First-principles data

Calculations on the (211) surface of pyrochlore gadolinium stannate with r2SCAN (remark: with the NH3 split) yield an adsorption energy of NH3 on a metal or metalloid ion of -3.69 eV. With r2SCAN+U, we obtain for the (111) surface of V3MoO6 (space group Ia-3, no. 206) (on: cation) an adsorption energy of NH3 on a metal or metalloid ion of -1.36 eV. With r2SCAN, we obtain for the (100) surface of ordered Sr0.25Ca0.75O (space group Pm-3m, no. 221) an adsorption energy of NH3 on a metal or metalloid ion of -0.55 eV. Calculations on the (100) surface of mullite-type Bi2Fe4O9 with r2SCAN+U yield an adsorption energy of NH3 on a metal or metalloid ion of -0.74 eV. With r2SCAN, we obtain for the (110) surface of pyrochlore Ho2Mn2O7 (on: cation) an adsorption energy of NH3 on a metal or metalloid ion of -1.14 eV. With r2SCAN+U, we obtain for the (100) surface of cubic spinel cadmium chromite an adsorption energy of NH3 on a metal or metalloid ion of -1.28 eV. With r2SCAN, we obtain for the (111) surface of Gd3InO6 (space group Ia-3, no. 206) (on: cation) (remark: with the NH3 split) an adsorption energy of NH3 on a metal or metalloid ion of -1.36 eV. Calculations on the (100) surface of ordered Sr0.75Ca0.25O (space group Pm-3m, no. 221) with r2SCAN (remark: with the NH3 split) yield an adsorption energy of NH3 on a metal or metalloid ion of -0.61 eV.